[SevenNet-0+D3(BJ) (machine-learned potential)] wurtzite MgO (P63mc), (10-10) surface, 8.6 Å film: surface energy = 1.62 J/m2; vs measured: MgO (phase not stated): surface energy 1.2 J/m² (single crystal, effective cleavage initiation energy, approximate mean, precracked and tested at 77 K, double-cantilever beam cleavage)
[MACE-MPA-0 (machine-learned potential)] PdNiSi2 (No. 11), (010)-oriented surface, film 6.8 angstroms in thickness: surface energy = 1.56 J/m2
[PET-OMAD-S (machine-learned potential)] AuYS2 (No. 156), (11-20)-oriented surface, film 4.4 angstroms in thickness (remark: doubtful: the cells may differ in a second way, such as a distortion that only some of them made, so their differences needn't come from the stated change): surface energy = 0.25 J/m2
[DFT-PBE] MgTa2O6 (No. 136), (001)-oriented surface, film 4.6 angstroms in thickness (remark: doubtful: it includes the strain energy of another functional's geometry): surface energy = 2.49 J/m2
[DFT (LDA)] alpha-Zr (P63/mmc), (0001) surface, 10.2 Å film: surface energy = 1.88 J/m2; vs measured: Zr (α (hcp), P63/mmc): mean surface energy 1.9 J/m²
[PET-OMat-S+D3(BJ) (machine-learned potential)] orthorhombic BaCl2 (No. 62), (010)-oriented surface, film 4.7 angstroms in thickness: surface energy = 0.29 J/m2
[DFT (LDA)] TiMoPt2Ni2 (No. 8), (010)-oriented surface, film 8.2 angstroms in thickness (remark: doubtful: it includes the strain energy of another functional's geometry): surface energy = 3.01 J/m2
[DFT-PBEsol] CuP2 (No. 14), (001)-oriented surface, film 10.3 angstroms in thickness: surface energy = 1.34 J/m2
[DFT-PBEsol] VCr2O6 (P42/mnm), (001) surface, 8.6 Å film: surface energy = 1.48 J/m2
[DFT-r2SCAN] zabuyelite (Li2CO3), (001)-oriented surface, film 11.5 angstroms in thickness (remark: doubtful: it includes the strain energy of another functional's geometry): surface energy = 0.26 J/m2
[rigid-ion Morse (force field)] Mg3ZnO4 (No. 123), (110)-oriented surface, film 10.7 angstroms in thickness: surface energy = 1.08 J/m2
[DFT-PBEsol] GaAl2Sb3 (No. 156), (11-20)-oriented surface, film 8.7 angstroms in thickness: surface energy = 0.60 J/m2
[PET-OMAD-S (machine-learned potential)] SrCuP (No. 194), (11-20)-oriented surface, film 6.2 angstroms in thickness: surface energy = 1.06 J/m2
[DFT-r2SCAN] Ga3Al2Sb5 (No. 44), (100)-oriented surface, film 6.5 angstroms in thickness: surface energy = 0.63 J/m2
[DFT-PBEsol] AuCu3Sn4 (No. 12), (010)-oriented surface, film 4.2 angstroms in thickness: surface energy = 0.88 J/m2
[DFT-r2SCAN] TaVNbWO8 (No. 44), (010)-oriented surface, film 10.2 angstroms in thickness (remark: doubtful: the cell isn't fully relaxed): surface energy = 1.17 J/m2
[DFT-PBEsol] RuCoSi2 (No. 4), (001)-oriented surface, film 9.1 angstroms in thickness: surface energy = 2.10 J/m2
[DFT-r2SCAN] rock-salt PbSe, (001)-oriented surface, film 12.4 angstroms in thickness: surface energy = 0.20 J/m2
[DFT-r2SCAN] orthorhombic Bi2Se3 (Pnma), (100) surface, 11.7 Å film (remark: doubtful: it includes the strain energy of another functional's geometry): surface energy = 0.11 J/m2
[PBE+D3(BJ)] BiP (No. 160), (11-20)-oriented surface, film 6.1 angstroms in thickness (remark: doubtful: it includes the strain energy of another functional's geometry): surface energy = 0.90 J/m2
[DFT-r2SCAN] m-Li2ZrO3, (010)-oriented surface, film 9.1 angstroms in thickness (remark: doubtful: it includes the strain energy of another functional's geometry): surface energy = 2.52 J/m2
[DFT (LDA)] rock-salt LiI, (110)-oriented surface, film 10.5 angstroms in thickness (remark: doubtful: it includes the strain energy of another functional's geometry): surface energy = 0.31 J/m2
[PET-OMat-S+D3(BJ) (machine-learned potential)] RuNiSi2 (No. 4), (001)-oriented surface, film 4.6 angstroms in thickness: surface energy = 2.53 J/m2
[DFT-PBEsol] VNbO4 (I-4m2), (100) surface, 7.8 Å film (remark: doubtful: it includes the strain energy of another functional's geometry): surface energy = 0.87 J/m2